Calculated properties

With B2GP-PLYP-D3(BJ)//ωB97X-D3(BJ), we obtain for the electron-induced loss of a singly charged oxygen cation from gas-phase OsO<sub>2</sub>Cl<sub>2</sub> leaving neutral OsOCl<sub>2</sub> and 2 free electrons (remark: not checked against measurements) a thermochemical threshold energy at 0 K of 18.59 eV. With PBE0-D3(BJ)//ωB97X-D3(BJ), we obtain for the gas-phase dissociative electron attachment e⁻ + SnH(NMe2) → SnH + NMe2⁻ (remark: not checked against measurements) a thermochemical threshold energy at 0 K of 2.20 eV. Calculations on the gas-phase ion-pair formation e⁻ + C2F3 → CF2⁻ + CF⁺ + e⁻ (parent molecule: trifluorovinyl radical) with ωB97M-V//ωB97X-D3(BJ) (remark: not checked against measurements) yield a thermochemical threshold energy at 0 K of 11.62 eV. Calculations on the dissociative attachment process e + SnFCl → Cl⁻ + SnF in the gas phase with PBE0-D3(BJ)//ωB97X-D3(BJ) (remark: not checked against measurements) yield a thermochemical threshold energy at 0 K of 0.51 eV. With ωB97M-V//ωB97X-D3(BJ), we obtain for the gas-phase dissociative ionization e⁻ + Se(iPr)2 → Se(iPr)⁺ + iPr + 2 e⁻ (remark: not checked against measurements) a thermochemical threshold energy at 0 K of 11.04 eV. With PBE0-D3(BJ)//ωB97X-D3(BJ), we obtain for the gas-phase ion-pair formation e⁻ + GaMe3(OMe2) → GaMe3⁻ + Me2O⁺ + e⁻ (remark: not checked against measurements) a thermochemical threshold energy at 0 K of 10.19 eV. With CCSD(T)//ωB97X-D3(BJ), we obtain for the dissociative attachment process e + InCl<sub>2</sub>(AsH<sub>3</sub>) → Cl⁻ + InCl(AsH<sub>3</sub>) in the gas phase (remark: not checked against measurements) a thermochemical threshold energy at 0 K of -1.55 eV. Calculations on the gas-phase dissociative electron attachment e⁻ + SeHPh → SePh⁻ + H with CCSD(T)//ωB97X-D3(BJ) (remark: not checked against measurements) yield a thermochemical threshold energy at 0 K of 0.81 eV.